Calculated properties

| compound | space group | system | theory | remark | surface energy σ [J/m^2] |
|---|---|---|---|---|---|
| intermetallic Zr3Ga5 | Cmcm | (100) surface plane, 8.8 Å thick film | DFT (r2SCAN) | - | 2.04 |
| intermetallic La2Rh2In3 | C2/m | (100) surface plane, 9.4 Å thick film | r2SCAN+SOC | doubtful: it includes the strain energy of another functional's geometry | 0.94 |
| CaAuAs | P-6m2 | (11-20) surface, 15.2 Å film | DFT (r2SCAN) | - | 0.84 |
| CdZn4S2Te3 | Cm | (010) surface plane, 6.2 Å thick film | DFT-PBEsol | - | 0.37 |